First-principles data

DFT (r2SCAN) gives an isolated 1.05 nm thick (001) slab of orthorhombic Ni2Si [Pnma] (18 atomic layers, both faces Ni-terminated and cut 0.64 Å above the next Si layer) a geometry-optimised interlayer separation (layers 1 and 2 from the top) of 0.447 Å, a geometry-optimised interlayer separation (layers 2 and 3 from the top) of 0.411 Å and a geometry-optimised interlayer separation (layers 3 and 4 from the top) of 0.790 Å. DFT (r2SCAN) gives an isolated 1.35 nm thick (100) slab of cubic HfN [Fm-3m] (6 atomic layers) a geometry-optimised interlayer separation (layers 1 and 2 from the top) of 2.232 Å, a geometry-optimised interlayer separation (layers 2 and 3 from the top) of 2.260 Å and a geometry-optimised interlayer separation (layers 3 and 4 from the top) of 2.248 Å. DFT (r2SCAN) gives an isolated 0.84 nm thick (100) slab of orthorhombic Cu3Al [Pmmn] (with the a axis shorter than b, 4 atomic layers) a geometry-optimised interlayer separation (layers 1 and 2 from the top) of 2.107 Å, a geometry-optimised interlayer separation (layers 2 and 3 from the top) of 2.088 Å and a geometry-optimised interlayer separation (layers 3 and 4 from the top) of 2.107 Å. DFT (r2SCAN) predicts that a free-standing 1.75 nm thick (112) film of NbP [I41md] (16 atomic layers, unlike faces with the top one Nb-terminated) (remark: magnetic here, unlike the bulk, perhaps spuriously) has a geometry-optimised interlayer separation (layers 1 and 2 from the top) of 0.017 Å, a geometry-optimised interlayer separation (layers 2 and 3 from the top) of 1.954 Å and a geometry-optimised interlayer separation (layers 3 and 4 from the top) of 0.435 Å. DFT (r2SCAN) predicts that an isolated 0.42 nm thick (11-20) slab of trigonal Pd2Al3 [P-3m1] (2 atomic layers) has a geometry-optimised interlayer separation (layers 1 and 2 from the top) of 1.989 Å. DFT (r2SCAN) predicts that an isolated 1.31 nm thick (0001) slab of hexagonal TaSi2 [P6222] (6 atomic layers) has a geometry-optimised interlayer separation (layers 1 and 2 from the top) of 2.209 Å, a geometry-optimised interlayer separation (layers 2 and 3 from the top) of 2.196 Å and a geometry-optimised interlayer separation (layers 3 and 4 from the top) of 2.196 Å. DFT (r2SCAN) predicts that an isolated 0.44 nm thick (110) slab of tetragonal Os2Al3 [I4/mmm] (2 atomic layers) has a geometry-optimised interlayer separation (layers 1 and 2 from the top) of 2.321 Å. DFT (r2SCAN) predicts that an isolated 1.24 nm thick (010) slab of orthorhombic TiSi2 [Fddd] (with a the shortest axis and c the longest, 18 atomic layers, both faces Si-terminated and cut 0.72 Å above the next Ti layer, with 4.9 N atoms/nm² adsorbed in an ordered layer on the top face) (remark: partly reconstructed from the ideal cut) has a geometry-optimised interlayer separation (layers 1 and 2 from the top) of 0.771 Å, a geometry-optimised interlayer separation (layers 2 and 3 from the top) of 0.852 Å and a geometry-optimised interlayer separation (layers 3 and 4 from the top) of 0.545 Å. DFT-PBEsol gives an isolated 1.19 nm thick (0001) slab of hexagonal Co [P63/mmc] (6 atomic layers, with 9.6 N atoms/nm² adsorbed in an ordered layer on the top face) a geometry-optimised interlayer separation (layers 1 and 2 from the top) of 2.006 Å, a geometry-optimised interlayer separation (layers 2 and 3 from the top) of 1.980 Å and a geometry-optimised interlayer separation (layers 3 and 4 from the top) of 1.969 Å. DFT (r2SCAN) predicts that an isolated 2.08 nm thick (0001) slab of trigonal Pt2Al3 [P-3m1] (20 atomic layers, both faces Al-terminated and cut 0.97 Å above the next Pt layer) has a geometry-optimised interlayer separation (layers 1 and 2 from the top) of 0.827 Å, a geometry-optimised interlayer separation (layers 2 and 3 from the top) of 0.804 Å and a geometry-optimised interlayer separation (layers 3 and 4 from the top) of 0.992 Å.